DFT results

HSE06 gives interstitial sulfur (Sᵢ) in cubic zinc thioindate (No. 227) (remark: further charges may be stable) a transition level above valence band (+4/+2) of 0.32 eV, a transition level below conduction band (+4/+2) of 2.04 eV, a transition level above valence band (+2/0) of 0.91 eV and a transition level below conduction band (+2/0) of 1.45 eV.
DD-RSH-CAM predicts that interstitial oxygen (Oᵢ) in A-type lanthanum sesquioxide has a transition level above valence band (+2/+1) of 0.97 eV, a transition level below conduction band (+2/+1) of 5.33 eV, a transition level above valence band (+1/0) of 1.35 eV, a transition level below conduction band (+1/0) of 4.95 eV, a transition level above valence band (0/-2) of 3.12 eV and a transition level below conduction band (0/-2) of 3.18 eV.
DD-RSH-CAM predicts that interstitial aluminum (Alᵢ) in sodalite-type C4A3 (remark: further charges may be stable) has a transition level above valence band (+3/+2) of 4.69 eV, a transition level below conduction band (+3/+2) of 3.29 eV, a transition level above valence band (+2/+1) of 6.12 eV and a transition level below conduction band (+2/+1) of 1.86 eV.
DD-RSH-CAM gives Mg on Cu's site in LiCuCO3 (P21/c) a transition level above valence band (+1/-1) of 3.52 eV and a transition level below conduction band (+1/-1) of 2.01 eV.
HSE06 predicts that a nitrogen dopant on an oxygen site (NO) in K₂Ge(IO₃)₆ (No. 148) (18f (0.08, 0.16, 0.1)) has a transition level above valence band (+3/+2) of 1.08 eV and a transition level below conduction band (+3/+2) of 3.45 eV.
r2SCAN with HSE06 band edges gives interstitial H in RuSbS (P21/c) a transition level above valence band (+1/0) of 1.23 eV, a transition level below conduction band (+1/0) of 0.31 eV, a transition level above valence band (0/-1) of 1.30 eV and a transition level below conduction band (0/-1) of 0.24 eV.
HSE06 predicts that a gallium dopant on a silicon site (GaSi) in beta-trisilicon tetranitride (remark: further charges may be stable) has a transition level above valence band (0/-1) of 0.69 eV and a transition level below conduction band (0/-1) of 5.08 eV.
DD-RSH-CAM gives a cobalt dopant on an arsenic site (CoAs) in aktashite (Cu₆Hg₃As₄S₁₂) (site multiplicity 9, Wyckoff letter b, coordinates 0.17, 0.12, 0.99) a transition level above valence band (0/-1) of 0.41 eV and a transition level below conduction band (0/-1) of 1.10 eV.